Computed values

Within GGA-PBE, a neutral missing indium atom in In2PAs [P-4m2, No. 115] (32-atom cell) is found to have a mean outward shift of the defect site's first shell of neighbours of -0.190 Å and a largest shift of a host atom of 0.336 Å. The (010) surface of NbMnP [Pnma] (3.6 Å film) was studied in GGA-PBEsol, where its surface energy equals 2.78 J/m². A selenium dopant on an iodine site in a sheet of zinc iodide (1 in 24) was studied in r²SCAN, where its ionization potential equals 6.30 eV. As substituting for S in a sheet of WS2 (4.17% As) was studied in GFN1-xTB (tight binding), where its calculated widest gap near the Fermi level equals 2.112 eV and its calculated gap between filled and empty levels equals 0.000 eV.